First-principles data

Q: What does CCSD(T)//ωB97X-D3(BJ) give for the gas-phase EI fragmentation pathway BF3(NH3) + e⁻ → [BF3]⁺ + NH3 + 2e⁻ (remark: not checked against measurements)?
A: The thermochemical threshold E_th(0 K) is 16.45 eV.